Calculated properties

According to MACE-MPA-0 (machine-learned potential), cubic ordered Mg₀.₇₅Zn₀.₂₅S [P-43m, #215] has a mixing energy relative to ZnS and MgS in the F-43m structure of 7.640 meV per atom.